compound; space group; functional; result
L12 LaPd3; Pm-3m; DFT (r2SCAN); "Drude plasma energy 4.6 eV; RMS Fermi speed 0.81 ×10⁶ m/s; ħω_ln 12 meV; coupling-weighted RMS phonon energy 13 meV; λ⟨ω²⟩ 22 meV²; phonon energy ħω where cumulative λ(ω) reaches λ/2 11 meV"
CdDyGa; P-62m; DFT (r2SCAN); "Drude plasma energy 1.7 eV; RMS Fermi speed 0.46 ×10⁶ m/s; ħω_ln 13 meV; coupling-weighted RMS phonon energy 15 meV; λ⟨ω²⟩ 23 meV²; phonon energy ħω where cumulative λ(ω) reaches λ/2 14 meV"
In7Pd3; Im-3m; DFT (r2SCAN); "Drude plasma energy 4.9 eV; RMS Fermi speed 0.99 ×10⁶ m/s; spin-summed Fermi-level DOS 0.20 per eV per atom; electron–phonon coupling constant λ 0.26; electron–phonon transport coupling constant λtr 0.26; λtr-weighted median phonon energy 9.3 meV"
Ga3LaPd2; P6/mmm; DFT (r2SCAN); "Drude plasma energy 5.7 eV; RMS Fermi speed 0.78 ×10⁶ m/s; ħω_ln 12 meV; coupling-weighted RMS phonon energy 13 meV; λ⟨ω²⟩ 91 meV²; phonon energy ħω where cumulative λ(ω) reaches λ/2 11 meV"
DyCuPb; P63mc; DFT (r2SCAN); "Drude plasma energy 2.0 eV; RMS Fermi speed 0.54 ×10⁶ m/s; ħω_ln 11 meV; coupling-weighted RMS phonon energy 13 meV; λ⟨ω²⟩ 13 meV²; phonon energy ħω where cumulative λ(ω) reaches λ/2 12 meV"
HfSn2; P6222; DFT (r2SCAN); "Drude plasma energy 4.7 eV; RMS Fermi speed 0.70 ×10⁶ m/s; spin-summed Fermi-level DOS 0.38 per eV per atom; electron–phonon coupling constant λ 0.36; electron–phonon transport coupling constant λtr 0.36; λtr-weighted median phonon energy 12 meV"
AlCTa2 MAX phase; -; DFT (r2SCAN); "plasma frequency along the a axis 5.9 eV; Drude plasma energy ħω_p in the c direction 2.5 eV"
ScSn2YZn2; P63/mmc; DFT (r2SCAN); "Drude plasma energy 2.3 eV; RMS Fermi speed 0.53 ×10⁶ m/s; ħω_ln 15 meV; coupling-weighted RMS phonon energy 18 meV; λ⟨ω²⟩ 39 meV²; phonon energy ħω where cumulative λ(ω) reaches λ/2 17 meV"